First-principles data

compound & space group & functional & result \\
\hline
U2CN & I41/amd & r²SCAN+rVV10 & largest atomic moment 1.17 μB; magnetisation 0.55 T; size of the spin polarisation at Fermi level 37 %; lead of parallel spins over the best other order 12 meV per magnetic atom \\
GaCuCs$_{2}$Cl$_{6}$ & Imm2, No. 44 & r²SCAN+rVV10 & net magnetic moment 0.0 μB per atom \\
NiTaAs$_{2}$ & Pnma, No. 62 & r2SCAN & volume 15 Å³ per atom \\
Be$_{2}$BO$_{3}$HF$_{2}$ & R32, No. 155 & HSE06 & volume 12 Å³ per atom \\
Fe$_{3}$CsO$_{4}$ & I$\bar{4}$2d, No. 122 & r²SCAN+U & largest atomic moment 3.70 μB; magnetisation 0.00 T; lead of parallel spins over the best other order -158 meV per magnetic atom \\
ReSbO$_{6}$ & Ima2, No. 46 & r2SCAN & volume 17 Å³ per atom \\
Mn2FeOF5 & Pca21 & r²SCAN+U & net magnetic moment 0.0 μB per atom \\
Th2Pd2Sn & P4/mbm & PBEsol & mean linear thermal expansion at 300 K in the full quasi-harmonic approximation by PBEsol 11.0 10⁻⁶/K; share of the other modes' expansion at 300 K that stiffening modes cancel, by PBEsol 0.0 % \\